Simulation summary

r2SCAN+SOC predicts that a V_Nb× center (site 2 of 2) in trigonal Hf2TaNb3C6 (P-3m1, trigonal) (48 atoms/cell) has a density of states within about 0.4 eV of the Fermi level of 0.269 states/eV per atom. DFT-HSE06 predicts that a B_C center (next to 2 Nb and 4 Zr) in orthorhombic Zr3NbC4 (Cmmm, orthorhombic) (B doping level: 4.17%) has a density of states within about 0.4 eV of the Fermi level of 0.168 states/eV per atom. MS-PBEl predicts that Au4AgCu2 (Pbam) has a density of states within about 0.4 eV of the Fermi level of 0.316 states/eV per atom. DFT-PBEsol predicts that La substituting for Ba (12-fold site) in Ba8Sr6Ir (R-3) (1 in 16) has a density of states within about 0.4 eV of the Fermi level of 1.433 states/eV per atom.